Ca<sub>2</sub>As<sub>2</sub>O<sub>7</sub> (space group P-1, No. 2) | r2SCAN meta-GGA | bulk over shear modulus 1.95 | longitudinal sound speed 6.21 km/s | transverse sound speed 3.43 km/s | mean sound speed 3.82 km/s | Debye temperature 484 K | minimum lattice thermal conductivity 1.3 W/(m K)
Nb14PtSn (space group Cmmm) | r2SCAN meta-GGA (remark: metallic, and in good metals electrons carry most of the heat) | bulk over shear modulus 3.77 | longitudinal sound speed 5.13 km/s | transverse sound speed 2.27 km/s | mean sound speed 2.56 km/s | Debye temperature 291 K | minimum lattice thermal conductivity 0.78 W/(m K)
Ag<sub>2</sub>Mg<sub>4</sub>La (space group P4<sub>2</sub>/mnm, No. 136) | r2SCAN meta-GGA (remark: metallic, and in good metals electrons carry most of the heat) | bulk over shear modulus 2.36 | longitudinal sound speed 4.18 km/s | transverse sound speed 2.18 km/s | mean sound speed 2.44 km/s | Debye temperature 255 K | minimum lattice thermal conductivity 0.59 W/(m K)
Zr4SnC2S (space group P-6m2) | r2SCAN meta-GGA (remark: metallic, and in good metals electrons carry most of the heat) | bulk over shear modulus 1.52 | longitudinal sound speed 6.51 km/s | transverse sound speed 3.85 km/s | mean sound speed 4.27 km/s | Debye temperature 496 K | minimum lattice thermal conductivity 1.2 W/(m K)
PtTiMg (space group P-3m1, No. 164) | r2SCAN meta-GGA (remark: metallic, and in good metals electrons carry most of the heat) | bulk over shear modulus 2.41 | longitudinal sound speed 4.58 km/s | transverse sound speed 2.37 km/s | mean sound speed 2.65 km/s | Debye temperature 309 K | minimum lattice thermal conductivity 0.79 W/(m K)
defect chalcopyrite Ga<sub>2</sub>CdS<sub>4</sub> | r2SCAN meta-GGA | bulk over shear modulus 1.88 | longitudinal sound speed 4.35 km/s | transverse sound speed 2.43 km/s | mean sound speed 2.70 km/s | Debye temperature 283 K | minimum lattice thermal conductivity 0.64 W/(m K) [lab value: Ga2CdS4 (phase not stated): Debye temperature = 373 K (80 K, calorimetric, effective value from heat capacity at the stated temperature)]
Ca2Ni3O8 (space group C2/m) | r²SCAN+U | bulk over shear modulus 2.41 | longitudinal sound speed 7.17 km/s | transverse sound speed 3.70 km/s | mean sound speed 4.14 km/s | Debye temperature 554 K | minimum lattice thermal conductivity 1.6 W/(m K)
SrCu(SeO3)2 (space group C2/c) | r2SCAN meta-GGA | bulk over shear modulus 2.21 | longitudinal sound speed 4.29 km/s | transverse sound speed 2.28 km/s | mean sound speed 2.55 km/s | Debye temperature 306 K | minimum lattice thermal conductivity 0.80 W/(m K)
Fe<sub>3</sub>NiSr<sub>4</sub>O<sub>12</sub> (space group Im-3m, No. 229) | r²SCAN+U (remark: metallic, and in good metals electrons carry most of the heat) | bulk over shear modulus 1.53 | longitudinal sound speed 6.97 km/s | transverse sound speed 4.12 km/s | mean sound speed 4.56 km/s | Debye temperature 606 K | minimum lattice thermal conductivity 1.7 W/(m K)
Sn<sub>2</sub>Ir<sub>2</sub>Ba (space group I4/mmm, No. 139) | r2SCAN meta-GGA (remark: metallic, and in good metals electrons carry most of the heat) | bulk over shear modulus 3.57 | longitudinal sound speed 3.75 km/s | transverse sound speed 1.69 km/s | mean sound speed 1.91 km/s | Debye temperature 199 K | minimum lattice thermal conductivity 0.49 W/(m K)
Bi<sub>3</sub>Rh<sub>4</sub>MgSr<sub>2</sub> (space group P-4m2, No. 115) | r2SCAN meta-GGA (remark: metallic, and in good metals electrons carry most of the heat) | bulk over shear modulus 3.54 | longitudinal sound speed 3.65 km/s | transverse sound speed 1.66 km/s | mean sound speed 1.87 km/s | Debye temperature 195 K | minimum lattice thermal conductivity 0.48 W/(m K)
GaRu<sub>5</sub>Mg<sub>2</sub>B<sub>2</sub> (space group Pmc2<sub>1</sub>, No. 26) | r2SCAN meta-GGA (remark: metallic, and in good metals electrons carry most of the heat) | bulk over shear modulus 2.40 | longitudinal sound speed 6.08 km/s | transverse sound speed 3.15 km/s | mean sound speed 3.52 km/s | Debye temperature 448 K | minimum lattice thermal conductivity 1.3 W/(m K)